Calculated properties

According to optB86b-vdW, Sr₂MgAg₄Ga₃ (space group P-4m2) has a density of states within about 0.2 eV of the Fermi level of 0.525 states/eV per atom.
According to HSE06+D3(BJ), SbSeBr (space group P3m1) (P3m1 site ordering, fraction of unlike pairs = 38%) (remark: doubtful: it includes the strain energy of another functional's geometry) has an energy relative to the P63mc order of 3.904 meV/atom.